Computed values

DFT (r2SCAN) gives an O atom (bonded to 2 In and 1 Ga at 1.85 to 2.11 Å) in amorphous oxide of In and Ga in the atomic ratio 2:1 (defect-free, melt-quenched sample 6) (remark: such values missed their lab check; a learned potential made the glass) a quadrupole coupling C_Q of ¹⁷O of 5.33 MHz and a field-gradient asymmetry η of 0.32.